DFT results

[DFT (r2SCAN)] IrCu2Zn [P4/mmm]: ε″ (interband, 3 eV) = 14, ε″ (interband, 5 eV) = 6.5
[DFT (r2SCAN)] Ni6NbSc [Pmm2]: ε″ (interband, 0.5 eV) = 64, ε″ (interband, 0.75 eV) = 56, ε″ (interband, 1 eV) = 44, ε″ (interband, 1.25 eV) = 37, ε″ (interband, 1.5 eV) = 32, ε″ (interband, 2 eV) = 30
[DFT (r2SCAN)] LaSbP2 [Cm]: ε″ (interband, 0.5 eV) = 11, ε″ (interband, 0.75 eV) = 9.6, ε″ (interband, 1 eV) = 11, ε″ (interband, 1.25 eV) = 13, ε″ (interband, 1.5 eV) = 19, ε″ (interband, 2 eV) = 14
[DFT (r2SCAN)] GaAu6Mg2 [P4_2/mnm]: ε″ (interband, 0.5 eV) = 141, ε″ (interband, 0.75 eV) = 76, ε″ (interband, 1 eV) = 60, ε″ (interband, 1.25 eV) = 43, ε″ (interband, 1.5 eV) = 27, ε″ (interband, 2 eV) = 13
[DFT (r2SCAN)] Ga3InSr2 [Cm]: ε″ (interband, 0.5 eV) = 27, ε″ (interband, 0.75 eV) = 25, ε″ (interband, 1 eV) = 26, ε″ (interband, 1.25 eV) = 27, ε″ (interband, 1.5 eV) = 28, ε″ (interband, 2 eV) = 28
[DFT (r2SCAN)] Rh2Se3 [R-3c]: ε″ (interband, 3 eV) = 18, ε″ (interband, 5 eV) = 4.9
[DFT (r2SCAN)] Ti8C3O3N [R-3m]: ε″ (interband, 3 eV) = 6.1, ε″ (interband, 5 eV) = 7.1
[DFT (r2SCAN)] Ir5Ta4Hf [P4/mmm]: ε″ (interband, 0.5 eV) = 32, ε″ (interband, 0.75 eV) = 20, ε″ (interband, 1 eV) = 7.3, ε″ (interband, 1.25 eV) = 4.7, ε″ (interband, 1.5 eV) = 6.0, ε″ (interband, 2 eV) = 15
[DFT (r2SCAN)] Hf4C3N [R-3m]: ε″ (interband, 3 eV) = 9.5, ε″ (interband, 5 eV) = 8.2
[DFT (r2SCAN)] Al4Ga3PdLa2 [P-4m2]: ε″ (interband, 3 eV) = 17, ε″ (interband, 5 eV) = 7.5
[DFT (r2SCAN)] RuNiLa2B2N2 [P-4m2]: ε″ (interband, 0.5 eV) = 9.7, ε″ (interband, 0.75 eV) = 21, ε″ (interband, 1 eV) = 14, ε″ (interband, 1.25 eV) = 13, ε″ (interband, 1.5 eV) = 13, ε″ (interband, 2 eV) = 16
[DFT (r2SCAN)] Tl2F5 [C2/c]: ε″ (interband, 3 eV) = 0.01, ε″ (interband, 5 eV) = 1.8
[DFT (r2SCAN)] Sn2PtSr [Cmcm]: ε″ (interband, 0.5 eV) = 42, ε″ (interband, 0.75 eV) = 28, ε″ (interband, 1 eV) = 25, ε″ (interband, 1.25 eV) = 16, ε″ (interband, 1.5 eV) = 12, ε″ (interband, 2 eV) = 12
[DFT (r2SCAN)] Au4MgSc2Y [R-3m]: ε″ (interband, 3 eV) = 8.4, ε″ (interband, 5 eV) = 8.9
[DFT (r2SCAN)] Y2ZnIn3 [Fmmm]: ε″ (interband, 3 eV) = 16, ε″ (interband, 5 eV) = 6.8
[r²SCAN+rVV10] U3Sb4 [I-43d]: ε″ (interband, 0.5 eV) = 39, ε″ (interband, 0.75 eV) = 29, ε″ (interband, 1 eV) = 26, ε″ (interband, 1.25 eV) = 21, ε″ (interband, 1.5 eV) = 20, ε″ (interband, 2 eV) = 20
[r²SCAN+rVV10] Sc2PTe2 [R-3m]: ε″ (interband, 3 eV) = 10, ε″ (interband, 5 eV) = 6.3
[DFT (r2SCAN)] GaCu2Ba [P6_3/mmc]: ε″ (interband, 3 eV) = 3.9, ε″ (interband, 5 eV) = 4.2
[DFT (r2SCAN)] Al2ZnY2 [Immm]: ε″ (interband, 3 eV) = 12, ε″ (interband, 5 eV) = 8.0
[DFT (r2SCAN)] gold monoselenide [C2/c]: ε″ (interband, 3 eV) = 7.2, ε″ (interband, 5 eV) = 11
[DFT (r2SCAN)] Y2SiAs [Cmcm]: ε″ (interband, 3 eV) = 14, ε″ (interband, 5 eV) = 8.9
[DFT (r2SCAN)] Nb6CP2 [C2/m]: ε″ (interband, 0.5 eV) = 70, ε″ (interband, 0.75 eV) = 50, ε″ (interband, 1 eV) = 37, ε″ (interband, 1.25 eV) = 35, ε″ (interband, 1.5 eV) = 33, ε″ (interband, 2 eV) = 25
[DFT (r2SCAN)] Mg3ZnIn3 [Cmmm]: ε″ (interband, 3 eV) = 9.6, ε″ (interband, 5 eV) = 1.5
[DFT (r2SCAN)] PtNiZr [Cmcm]: ε″ (interband, 0.5 eV) = 69, ε″ (interband, 0.75 eV) = 57, ε″ (interband, 1 eV) = 44, ε″ (interband, 1.25 eV) = 37, ε″ (interband, 1.5 eV) = 35, ε″ (interband, 2 eV) = 27